DFT results

formula  symmetry  theory  result
Mo2Fe4O9  P-1  r2SCAN+U  energy lowering from the trial's own spin structure to the most stable one found, whether collinear or non-collinear 0.9 meV per magnetic atom; energy gain of noncollinear order at fixed geometry 0.6 meV per magnetic atom; ∠(Si, Sj) for the closest spins that are neither parallel nor antiparallel 162 deg; noncollinear stabilization energy relative to the most stable collinear configuration 0.9 meV per magnetic atom; EFM − E_min (minimum over collinear and non-collinear orders) 270 meV per magnetic atom; net magnetization after relaxing the spin orientations 0.00 T
Mo2Ta2SrBa3O12  Pn-3m  DFT (r2SCAN)  energy lowering from the trial's own spin structure to the most stable one found, whether collinear or non-collinear 10.0 meV per magnetic atom; energy gain of noncollinear order at fixed geometry 0.0 meV per magnetic atom; noncollinear stabilization energy relative to the most stable collinear configuration 0.0 meV per magnetic atom; noncoplanar stabilization energy relative to the most stable coplanar or collinear spin configuration 0.0 meV per magnetic atom; EFM − E_min (minimum over collinear and non-collinear orders) 145 meV per magnetic atom; net magnetization after relaxing the spin orientations 0.00 T
Cu2Th2O7  Fd-3m  r2SCAN+U  energy lowering from the trial's own spin structure to the most stable one found, whether collinear or non-collinear 0.0 meV per magnetic atom; energy gain of noncollinear order at fixed geometry 0.0 meV per magnetic atom; noncollinear stabilization energy relative to the most stable collinear configuration 0.0 meV per magnetic atom; noncoplanar stabilization energy relative to the most stable coplanar or collinear spin configuration 0.0 meV per magnetic atom; EFM − E_min (minimum over collinear and non-collinear orders) 82 meV per magnetic atom; net magnetization after relaxing the spin orientations 0.00 T
Mo2Fe2O9  Cmc21  r2SCAN+U  energy lowering from the trial's own spin structure to the most stable one found, whether collinear or non-collinear 13.8 meV per magnetic atom; energy gain of noncollinear order at fixed geometry 10.6 meV per magnetic atom; ∠(Si, Sj) for the closest spins that are neither parallel nor antiparallel 125 deg; noncollinear stabilization energy relative to the most stable collinear configuration 13.8 meV per magnetic atom; noncoplanar stabilization energy relative to the most stable coplanar or collinear spin configuration 0.0 meV per magnetic atom; EFM − E_min (minimum over collinear and non-collinear orders) 183 meV per magnetic atom
Os3Mn2La3O14  C2  r2SCAN+U  energy lowering from the trial's own spin structure to the most stable one found, whether collinear or non-collinear 0.0 meV per magnetic atom; energy gain of noncollinear order at fixed geometry 0.0 meV per magnetic atom; noncollinear stabilization energy relative to the most stable collinear configuration 0.0 meV per magnetic atom; noncoplanar stabilization energy relative to the most stable coplanar or collinear spin configuration 0.0 meV per magnetic atom; EFM − E_min (minimum over collinear and non-collinear orders) 174 meV per magnetic atom; net magnetization after relaxing the spin orientations 0.00 T
Mo2MgO4  Fd-3m  r2SCAN+U  energy lowering from the trial's own spin structure to the most stable one found, whether collinear or non-collinear 0.0 meV per magnetic atom; energy gain of noncollinear order at fixed geometry 3.2 meV per magnetic atom; noncollinear stabilization energy relative to the most stable collinear configuration 0.0 meV per magnetic atom; noncoplanar stabilization energy relative to the most stable coplanar or collinear spin configuration 0.0 meV per magnetic atom; EFM − E_min (minimum over collinear and non-collinear orders) 217 meV per magnetic atom; net magnetization after relaxing the spin orientations 0.00 T